r2SCAN+rVV10 run on freestanding (1̄11)-oriented monoclinic ZrO₂ (P21/c) thin film with a thickness of 8 cation layers, with 4 × (O replaced by 2 F) on each face per 44 Å² cell (remark: not checked against measurements) finished: mean Bader charge of the cations in cation layer 1, counted inward from the surface and averaged over the two faces = 2.74 e, mean Bader charge of the cations in cation layer 2, counted inward from the surface and averaged over the two faces = 2.69 e, mean Bader charge of the cations in cation layer 3, counted inward from the surface and averaged over the two faces = 2.67 e, mean Bader charge of the cations in cation layer 4, counted inward from the surface and averaged over the two faces = 2.68 e
r2SCAN+rVV10 run on free-standing (110) slab of polar orthorhombic (Pca21) Hf₀.₅Zr₀.₅O₂ with 8 cation layers, polar axis c, Hf and Zr in alternate planes, with 2 H2O taken up on each face per 37 Å² cell (remark: not checked against measurements; sensitive to the arrangement of H) finished: average net cation charge from Bader analysis in cation layer 1, counted from the termination with the higher vacuum level = 2.67 e, average net cation charge from Bader analysis in cation layer 2, counted from the termination with the higher vacuum level = 2.68 e, average net cation charge from Bader analysis in cation layer 3, counted from the termination with the higher vacuum level = 2.67 e, average net cation charge from Bader analysis in cation layer 4, counted from the termination with the higher vacuum level = 2.67 e, average net cation charge from Bader analysis in cation layer 5, counted from the termination with the higher vacuum level = 2.67 e, average net cation charge from Bader analysis in cation layer 6, counted from the termination with the higher vacuum level = 2.67 e
r2SCAN+rVV10 run on freestanding polar orthorhombic (Pmn2_1) HfO₂ (100) slab with 5 cation layers, indexed on a 3.4 × 5.1 × 3.8 Å cell, bare (remark: not checked against measurements) finished: mean Bader charge of the cations in cation layer 1, counted inward from the surface and averaged over the two faces = 2.57 e, mean Bader charge of the cations in cation layer 2, counted inward from the surface and averaged over the two faces = 2.66 e, mean Bader charge of the cations in cation layer 3, counted inward from the surface and averaged over the two faces = 2.64 e